According to HSE06 (VASP, on a learned potential's structure), boron diffusion via the Si⁰–Si²⁺–O pathway at the SiO2/Si(110) interface (model E, entry 21, d(Si–Si) = 2.37 Å, ∠Si–O–Si = 134°, charge q = +1) has an energy change in the hop of 0.688 eV and a migration barrier of 2.97 eV.